DFT results

r2SCAN+SOC run on 1T-chromium ditelluride (P-3m1) finished: DOS within ~0.2 eV of E_F = 0.442 states/eV per atom, largest on-site spin moment = 3.118 Bohr magnetons, maximum absolute site-resolved orbital moment m_orb = 0.008 Bohr magnetons
MS2 run on orthorhombic Nb5Ir (Cmmm), at 4 GPa finished: DOS within ~0.2 eV of E_F = 0.573 states/eV per atom
MACE-MPA-0 (machine-learned potential) run on rhombohedral Cr5Al2CN2 (R-3m) (remark: not the ground state) finished: stiffness matrix element C44 = 106.3 GPa, ν_VRH = 0.246, aggregate compressional wave velocity V_P = 7.285 km/s, transverse elastic wave velocity in the polycrystal = 4.226 km/s, Debye temperature from elastic wave velocities = 639.0 K
CAM-B3LYP run on monoclinic C5FeS5 (C2/c) finished: calculated E_g = 5.60 eV
SG4 run on monoclinic ordered Mg0.25Hg0.75Se (C2/m) finished: formation energy = -0.35 eV atom⁻¹
DFT (r2SCAN) run on orthorhombic MnFe8Pt2Pd (Amm2), +4.5% shear strain between [001] and [010] (remark: not the ground state) finished: net spin moment = 2.38 Bohr magnetons per atom
DFT (PBEsol) run on rhombohedral InAlO3 (R3c) finished: formation energy = -2.36 eV atom⁻¹
rMGGAC run on langasite-type Sr3Fe3Si2SbO14, spins up-up-down finished: net spin moment = 0.22 Bohr magnetons per atom
DFT (r2SCAN) run on cubic gallium (Pa-3) finished: reflectivity R(λ = 589 nm) = 90.38 %, RI at 589 nm = 1.236, k (589 nm) = 6.811, RI at 193 nm = 0.392, k (193 nm) = 2.034; vs measured: Ga (phase not stated): refractive index 0.84 (at 488 nm, labelled extraordinary ray)
DFT (PBEsol) run on tetragonal CaAgZnSi2 (I-4m2) finished: lowest optical phonon frequency at Γ (imaginary shown as negative) = 88.13 cm-1
hybrid DFT (HSE06) run on monoclinic TiGeO4 (C2/m), C2/m order with 75% unlike pairs finished: optical absorption threshold at 10 per micron = 4.824 eV, reflectivity R(λ = 589 nm) = 12.88 %, RI at 589 nm = 2.119, k (589 nm) = 0.000, RI at 193 nm = 2.099, k (193 nm) = 0.950
r2SCAN+rVV10 run on trigonal CdAg2C2O6 (P-3) (remark: doubtful) finished: direction-averaged hole mass m_h (harmonic mean) = 1.932 m₀
hybrid DFT (HSE06) run on Zr3MoCN3 (P4/mmm) finished: stiffness matrix element C33 = 634.5 GPa, stiffness matrix element C44 = 150.3 GPa, ν_VRH = 0.255, aggregate compressional wave velocity V_P = 8.134 km/s, transverse elastic wave velocity in the polycrystal = 4.663 km/s, Debye temperature from elastic wave velocities = 682.5 K
r2SCAN+D3(BJ) run on monoclinic antimony pentachloride (P2_1/c) finished: electron effective mass m* = 1.07 m₀
DFT (r2SCAN) run on monoclinic PbCd2S3 (C2/c) finished: electron effective mass m* = 0.26 m₀
DFT (r2SCAN) run on tetragonal TiSiSe (P4/nmm) (remark: doubtful: it relaxed to a cell whose proportions differ from the given one's by over 8%) finished: bulk elastic modulus = 57 GPa
DFT (r2SCAN) run on trigonal Mg3Cu2Zn2P4 (P-3m1) finished: cell length a = 3.910 Å, length of lattice vector c = 13.48 Å, volumetric mass density = 4.231 g/cm3, average nearest-neighbor distance = 2.452 Å
DFT (PBEsol) run on rhombohedral Pb4Sn3Te7 (R3m) finished: formation energy = -0.34 eV atom⁻¹
B1WC run on rhombohedral SrBiFeTiO6 (R3) (remark: not the ground state) finished: largest on-site spin moment = 4.125 Bohr magnetons
DFT (PBEsol) run on UFeGa5 (P4/mmm), +2% uniaxial strain along [110] finished: spin polarization around the Fermi energy = 4.76 %, tension-positive uniaxial stress = 2.895 GPa
hybrid DFT (HSE06) run on Ta4ReS10 (Cm) finished: DOS within ~0.4 eV of E_F = 0.307 states/eV per atom
hybrid DFT (HSE06) run on orthorhombic Si2CN4 (Aea2), -4.5% biaxial strain in the (010) plane, other dimensions held finished: calculated E_g = 5.73 eV
DFT (r2SCAN) run on tetragonal NbCo4Ag5 (P4/mmm) finished: DOS within ~0.2 eV of E_F = 0.512 states/eV per atom, spin polarization around the Fermi energy = -36.96 %, largest on-site spin moment = 2.017 Bohr magnetons
DD-PBE0 run on C5H12Cl2N4OZn (P-1), at 3 GPa finished: calculated E_g = 7.20 eV